First-principles data

Task: estimate the r2SCAN+rVV10 result for SrPbO2 (P21/m).
Answer: volumetric mass density 7.80 g/cm³, energy above the convex hull of competing phases 58 meV atom⁻¹ and cohesion energy 4.79 eV/atom

Q: What does GGA-PBEsol give for TiAg20Au15 (Pmm2)?
A: The volumetric mass density is 14.21 g/cm³, the energy above the convex hull of competing phases is 41 meV atom⁻¹ and the Fermi-level density of states is 0.39 per eV per atom.

Task: estimate the r²SCAN result for Y2Pt5Ge3 (Ibam).
Answer: volumetric mass density 12.51 g/cm³, energy above the convex hull of competing phases 37 meV atom⁻¹, cohesion energy 5.77 eV/atom and Fermi-level density of states 0.46 per eV per atom

Task: estimate the r²SCAN result for Fe47NiGe16 (I4/mmm).
Answer: volumetric mass density 8.12 g/cm³, energy above the convex hull of competing phases 5 meV atom⁻¹, cohesion energy 4.54 eV/atom and Fermi-level density of states 0.37 per eV per atom

Q: What does r²SCAN give for LuMn6Ge6 (P6/mmm)?
A: The volumetric mass density is 8.35 g/cm³, the energy above the convex hull of competing phases is 4 meV atom⁻¹, the cohesion energy is 3.89 eV/atom and the Fermi-level density of states is 0.24 per eV per atom.

Task: estimate the r²SCAN result for HfZr3C2 (R-3m).
Answer: volumetric mass density 7.66 g/cm³, energy above the convex hull of competing phases 6 meV atom⁻¹, cohesion energy 7.19 eV/atom and Fermi-level density of states 0.30 per eV per atom

Experiment gives MgTi2O4 (spinel, Fd-3m) a density of 4.05 g/cm³ (pycnometry).
Task: estimate the r2SCAN+U result for MgTi2O4 (I41/a).
Answer: volumetric mass density 3.89 g/cm³ and energy above the convex hull of competing phases -13 meV atom⁻¹

Q: What does r²SCAN give for Nb2Te3 (C2/m)?
A: The volumetric mass density is 6.97 g/cm³.

Task: estimate the r2SCAN+rVV10 result for Li2SrGeTe4 (I-42m).
Answer: volumetric mass density 4.72 g/cm³, energy above the convex hull of competing phases 6 meV atom⁻¹ and cohesion energy 3.37 eV/atom

Q: What does r²SCAN give for ordered Mg0.2Cd0.8Te (I-4m2)?
A: The volumetric mass density is 5.28 g/cm³, the energy above the convex hull of competing phases is 1 meV atom⁻¹ and the cohesion energy is 2.40 eV/atom.

Q: What does r²SCAN give for Y2CuGe (Amm2)?
A: The volumetric mass density is 5.77 g/cm³, the energy above the convex hull of competing phases is 37 meV atom⁻¹, the cohesion energy is 4.66 eV/atom and the Fermi-level density of states is 0.50 per eV per atom.

Task: estimate the r²SCAN result for Zr5AgPb3 (P63/mcm).
Answer: volumetric mass density 9.75 g/cm³, energy above the convex hull of competing phases -10 meV atom⁻¹, cohesion energy 4.76 eV/atom and Fermi-level density of states 0.80 per eV per atom